1. dimolybdenum nitride (Mo2N) (I4_1/amd), unsupported 0.85-nm-thick nanosheet with (100) faces, made, thickness of 4 atomic planes: PBEsol on rescaled r2SCAN geometries density of states at the Fermi level 0.549 states/(eV atom)
2. Mo (Im-3m), randomly placed Nb atoms on Mo sites, 6.0 per 100 lattice sites: GGA-PBEsol density of states at the Fermi level 0.52 states/(eV atom)
3. ruthenium (Ru) (P6_3/mmc), random substitution of ruthenium by vanadium, 3.1 defects per 100 lattice sites: r2SCAN on PBEsol geometries density of states at the Fermi level 0.78 states/(eV atom)
4. tantalum nitride (TaN) (Fm-3m), unsupported 0.22-nm-thick nanosheet with (100) faces, made, number of atomic layers N = 1: PBEsol on rescaled r2SCAN geometries density of states at the Fermi level 0.832 states/(eV atom)
5. CuAl2 (I4/mcm), randomly placed Nb atoms on Al sites, 2.9 per 100 lattice sites, or 4% of the Al sites: GGA-PBEsol (remark: many defects may have changed form on relaxing) density of states at the Fermi level 0.34 states/(eV atom)
6. tungsten (W) (Im-3m), rhenium atoms randomly occupying tungsten lattice sites, 6.0 defects per 100 lattice sites: LDA on PBEsol geometries density of states at the Fermi level 0.58 states/(eV atom)
7. titanium disilicide (TiSi2) (Cmcm), unsupported 1.07-nm-thick nanosheet with (001) faces, made, thickness of 6 atomic planes: RPBE on rescaled r2SCAN geometries density of states at the Fermi level 0.307 states/(eV atom)
8. ZrSi2 (Cmcm), randomly placed Cl atoms on Si sites, 5.9 per 100 lattice sites, or 9% of the Si sites: GGA-PBEsol density of states at the Fermi level 0.33 states/(eV atom)
9. copper (Cu) (Fm-3m), argon atoms randomly occupying copper lattice sites, 5.8 defects per 100 lattice sites: r2SCAN on PBEsol geometries (remark: the lattice partly rebuilt itself on relaxing; a cell changed shape, which a film might not allow) density of states at the Fermi level 0.28 states/(eV atom)